With r²SCAN + spin-orbit coupling, we obtain for holes in CaAu2(SO4)4 in C2/m (remark: The holes are so heavy that they may hop rather than move in bands, which the calculation assumes) a highest power factor over relaxation time (300 K) of 5.9 ×10¹⁰ W/(m K² s), a highest power factor over relaxation time (600 K) of 6.1 ×10¹⁰ W/(m K² s) and a highest power factor over relaxation time (900 K) of 6.3 ×10¹⁰ W/(m K² s).
Calculations on electrons in SrCa3S4 in Cmmm with HSE06 + spin-orbit coupling yield a highest power factor over relaxation time (300 K) of 10 ×10¹⁰ W/(m K² s), a highest power factor over relaxation time (600 K) of 29 ×10¹⁰ W/(m K² s) and a highest power factor over relaxation time (900 K) of 53 ×10¹⁰ W/(m K² s).
Calculations on electrons in CaAl2Si2 in P-3m1 with HSE06 + spin-orbit coupling yield a highest power factor over relaxation time (with a coefficient of at least 100 microvolt per K, 900 K) of 53 ×10¹⁰ W/(m K² s).
Calculations on holes in monoclinic alumina in C2/m, monoclinic with r²SCAN + spin-orbit coupling yield a highest power factor over relaxation time (300 K) of 15 ×10¹⁰ W/(m K² s), a highest power factor over relaxation time (600 K) of 21 ×10¹⁰ W/(m K² s) and a highest power factor over relaxation time (900 K) of 22 ×10¹⁰ W/(m K² s).
With r²SCAN + spin-orbit coupling, we obtain for electron transport in YAM (YAM) a highest power factor over relaxation time (300 K) of 2.9 ×10¹⁰ W/(m K² s), a highest power factor over relaxation time (600 K) of 8.0 ×10¹⁰ W/(m K² s) and a highest power factor over relaxation time (900 K) of 13 ×10¹⁰ W/(m K² s).
Calculations on holes in orthorhombic CaAu$_2$GeSe$_4$ in I222, orthorhombic with HSE06 + spin-orbit coupling yield a highest power factor over relaxation time (300 K) of 3.9 ×10¹⁰ W/(m K² s), a highest power factor over relaxation time (600 K) of 9.7 ×10¹⁰ W/(m K² s) and a highest power factor over relaxation time (900 K) of 16 ×10¹⁰ W/(m K² s).
With r²SCAN + spin-orbit coupling, we obtain for holes in tetragonal Zr$_3$Pd$_4$Bi$_4$ in I$\bar{4}$2m, tetragonal (remark: The undoped crystal's own electrons and holes change the coefficient by 10 μV/K or more up to 10¹⁹ per cm³ at 600 K and up to 10²⁰ at 900 K, and the second set's often at heavier doping and lower temperature too. Those values, of which some even have their sign reversed, hang on the gap, and on giving electrons and holes the same relaxation time. HSE06 gives these bands a gap of 0.54 eV) a highest power factor over relaxation time (300 K) of 12 ×10¹⁰ W/(m K² s), a highest power factor over relaxation time (600 K) of 29 ×10¹⁰ W/(m K² s) and a highest power factor over relaxation time (900 K) of 38 ×10¹⁰ W/(m K² s).
With r²SCAN + spin-orbit coupling, we obtain for holes in orthorhombic yttrium(III) selenide in Fddd, orthorhombic a highest power factor over relaxation time (300 K) of 5.9 ×10¹⁰ W/(m K² s), a highest power factor over relaxation time (600 K) of 14 ×10¹⁰ W/(m K² s) and a highest power factor over relaxation time (900 K) of 22 ×10¹⁰ W/(m K² s).
With HSE06 + spin-orbit coupling, we obtain for electron transport in orthorhombic Ag$_2$S$_3$ in Fdd2, orthorhombic a highest power factor over relaxation time (300 K) of 11 ×10¹⁰ W/(m K² s), a highest power factor over relaxation time (600 K) of 29 ×10¹⁰ W/(m K² s) and a highest power factor over relaxation time (900 K) of 43 ×10¹⁰ W/(m K² s).
With r²SCAN + spin-orbit coupling, we obtain for electron transport in HoD3-type terbium trihydride (remark: The undoped crystal's own electrons and holes change the coefficient by 10 μV/K or more up to 10¹⁹ per cm³ at 300 K, up to 10¹⁹ at 600 K and up to 10²⁰ at 900 K, and the second set's often at heavier doping and lower temperature too. Those values, of which some even have their sign reversed, hang on the gap, and on giving electrons and holes the same relaxation time. r2SCAN can close a real gap. In the DFT code and without spin-orbit coupling, HSE06 gives these bands a gap of 0.27 eV) a highest power factor over relaxation time (with a coefficient of at least 100 microvolt per K, 300 K) of 2.6 ×10¹⁰ W/(m K² s), a highest power factor over relaxation time (with a coefficient of at least 100 microvolt per K, 600 K) of 7.2 ×10¹⁰ W/(m K² s) and a highest power factor over relaxation time (with a coefficient of at least 100 microvolt per K, 900 K) of 13 ×10¹⁰ W/(m K² s).
With r²SCAN + spin-orbit coupling, we obtain for electron transport in spinel ZnSc$_2$O$_4$ a highest power factor over relaxation time (300 K) of 2.8 ×10¹⁰ W/(m K² s), a highest power factor over relaxation time (600 K) of 7.6 ×10¹⁰ W/(m K² s) and a highest power factor over relaxation time (900 K) of 16 ×10¹⁰ W/(m K² s).
Calculations on holes in monoclinic AgBiSnS$_3$ in P2$_1$/m, monoclinic with HSE06 + spin-orbit coupling yield a highest power factor over relaxation time (with a coefficient of at least 100 microvolt per K, 300 K) of 8.2 ×10¹⁰ W/(m K² s).
With r²SCAN + spin-orbit coupling, we obtain for electron transport in orthorhombic Y$_2$GeNbN$_5$ in Cmc2$_1$, orthorhombic (remark: The undoped crystal's own electrons and holes change the coefficient by 10 μV/K or more up to 10¹⁸ per cm³ at 600 K and up to 10¹⁹ at 900 K, and the second set's often at heavier doping and lower temperature too. Those values hang on the gap, and on giving electrons and holes the same relaxation time. r2SCAN usually makes a gap too narrow. HSE06 gives these bands a gap of 1.09 eV) a highest power factor over relaxation time (300 K) of 4.1 ×10¹⁰ W/(m K² s), a highest power factor over relaxation time (600 K) of 12 ×10¹⁰ W/(m K² s) and a highest power factor over relaxation time (900 K) of 21 ×10¹⁰ W/(m K² s).
Calculations on electron transport in cubic Ag$_3$TaTe$_4$ in P$\bar{4}$3m, cubic with r²SCAN + spin-orbit coupling (remark: The undoped crystal's own electrons and holes change the coefficient by 10 μV/K or more up to 10¹⁸ per cm³ at 900 K, and the second set's often at heavier doping and lower temperature too. Those values hang on the gap, and on giving electrons and holes the same relaxation time. r2SCAN usually makes a gap too narrow. HSE06 gives these bands a gap of 1.75 eV) yield a highest power factor over relaxation time (300 K) of 12 ×10¹⁰ W/(m K² s), a highest power factor over relaxation time (600 K) of 22 ×10¹⁰ W/(m K² s) and a highest power factor over relaxation time (900 K) of 25 ×10¹⁰ W/(m K² s).
Calculations on holes in Mg2ScNbN4 in P2/m with HSE06 + spin-orbit coupling yield a highest power factor over relaxation time (with a coefficient of at least 100 microvolt per K, 300 K) of 15 ×10¹⁰ W/(m K² s).
Calculations on electrons in InSiS3 in P-31m with r²SCAN + spin-orbit coupling yield a highest power factor over relaxation time (300 K) of 8.5 ×10¹⁰ W/(m K² s), a highest power factor over relaxation time (600 K) of 25 ×10¹⁰ W/(m K² s) and a highest power factor over relaxation time (900 K) of 42 ×10¹⁰ W/(m K² s).
With HSE06 + spin-orbit coupling, we obtain for electron transport in tetragonal zinc gallium telluride in P$\bar{4}$2m, tetragonal a highest power factor over relaxation time (with a coefficient of at least 100 microvolt per K, 300 K) of 6.5 ×10¹⁰ W/(m K² s).
Calculations on electron transport in rhombohedral Mg$_2$AlSbO$_6$ in R3, rhombohedral with r²SCAN + spin-orbit coupling yield a highest power factor over relaxation time (300 K) of 2.6 ×10¹⁰ W/(m K² s), a highest power factor over relaxation time (600 K) of 7.2 ×10¹⁰ W/(m K² s) and a highest power factor over relaxation time (900 K) of 13 ×10¹⁰ W/(m K² s).
With HSE06 + spin-orbit coupling, we obtain for electrons in Bi2MgO4 in C2/m a highest power factor over relaxation time (with a coefficient of at least 100 microvolt per K, 600 K) of 11 ×10¹⁰ W/(m K² s) and a highest power factor over relaxation time (with a coefficient of at least 100 microvolt per K, 900 K) of 22 ×10¹⁰ W/(m K² s).
With HSE06 + spin-orbit coupling, we obtain for electron transport in orthorhombic K$_2$SnO$_2$ in P2$_1$2$_1$2$_1$, orthorhombic a highest power factor over relaxation time (300 K) of 9.9 ×10¹⁰ W/(m K² s), a highest power factor over relaxation time (600 K) of 20 ×10¹⁰ W/(m K² s) and a highest power factor over relaxation time (900 K) of 25 ×10¹⁰ W/(m K² s).
Calculations on electron transport in monoclinic Lu$_3$BiO$_3$ in C2/m, monoclinic with r²SCAN + spin-orbit coupling (remark: The undoped crystal's own electrons and holes change the coefficient by 10 μV/K or more up to 10¹⁹ per cm³ at 300 K, up to 10²⁰ at 600 K and up to 10²¹ at 900 K, and the second set's often at heavier doping and lower temperature too. Those values, of which some even have their sign reversed, hang on the gap, and on giving electrons and holes the same relaxation time. r2SCAN usually makes a gap too narrow. HSE06 gives these bands a gap of 0.48 eV) yield a highest power factor over relaxation time (300 K) of 12 ×10¹⁰ W/(m K² s), a highest power factor over relaxation time (600 K) of 17 ×10¹⁰ W/(m K² s) and a highest power factor over relaxation time (900 K) of 16 ×10¹⁰ W/(m K² s).
With HSE06 + spin-orbit coupling, we obtain for electron transport in tetragonal Mg$_2$ZnN$_2$ in I4/mmm, tetragonal a highest power factor over relaxation time (300 K) of 12 ×10¹⁰ W/(m K² s), a highest power factor over relaxation time (600 K) of 32 ×10¹⁰ W/(m K² s) and a highest power factor over relaxation time (900 K) of 56 ×10¹⁰ W/(m K² s).
With HSE06 + spin-orbit coupling, we obtain for holes in triclinic AgC$_3$N$_2$H$_6$S in P$\bar{1}$, triclinic a highest power factor over relaxation time (300 K) of 10 ×10¹⁰ W/(m K² s), a highest power factor over relaxation time (600 K) of 20 ×10¹⁰ W/(m K² s) and a highest power factor over relaxation time (900 K) of 24 ×10¹⁰ W/(m K² s).
With r²SCAN + spin-orbit coupling, we obtain for electron transport in triclinic C$_{10}$H$_{12}$CdN$_4$O$_4$ in P$\bar{1}$, triclinic a highest power factor over relaxation time (300 K) of 5.7 ×10¹⁰ W/(m K² s), a highest power factor over relaxation time (600 K) of 9.0 ×10¹⁰ W/(m K² s) and a highest power factor over relaxation time (900 K) of 10 ×10¹⁰ W/(m K² s).